Simulation summary

S-doped Σ27(115)[1-10] STGB in fcc Cu, Cu-site substitution, d = 1.4 Å from the GB plane, GB area per solute 1.00 nm²; DFT (r2SCAN) (remark: this method missed its lab check); ΔE_seg (bulk Cu substitutional reference, negative = exothermic segregation) -0.35 eV
S at the coincidence interface of Cu(111) with bcc Ta(110), solute coverage 1 atom per 0.78 nm², 14:10 coincidence cell, 10.2° rotation, Ta strained 3.1% and -2.7%; DFT (PBEsol) (remark: not checked against measurements; an idealized interface, with no sites tried inside the Ta); minimum segregation energy over all sites, relative to a substitutional site in bulk Cu (negative if bound) -1.49 eV
Ag at the coincidence interface of Cu(111) with β-Si3N4(0001), substituting on the most open Cu site, one solute atom per 0.50 nm², matched at 9:1 surface cells, rotated by 0°, Si3N4 strained by -0.3% and -0.3%; DFT (r2SCAN) (remark: not checked against measurements; an idealized interface, with no sites tried inside the Si3N4); ΔE_seg (bulk Cu substitutional reference, negative = exothermic segregation) -0.29 eV
Mn segregant at the Ta-terminated Cu(111)/WC-type TaN(0001) coincidence interface, 0.66 nm² of interface per solute atom, surface cell ratio 4:3, relative rotation 30°, residual TaN strain -0.6% / -0.6%; RPBE (remark: not checked against measurements; an idealized interface, with no sites tried inside the TaN); minimum segregation energy over all sites, relative to a substitutional site in bulk Cu (negative if bound) -0.07 eV
Bi at the Cu/TiN coincidence phase boundary with (111) planes facing each other and N-terminated TiN, Cu-site substitutional solute 0.8 Å off the interface plane, 1 solute per 0.66 nm², 4:3 surface-cell ratio, 30° in-plane rotation, TiN under -2.4% and -2.4% strain; DFT (r2SCAN) (remark: not checked against measurements; an idealized interface, with no sites tried inside the TiN); ΔE_seg (bulk Cu substitutional reference, negative = exothermic segregation) 0.77 eV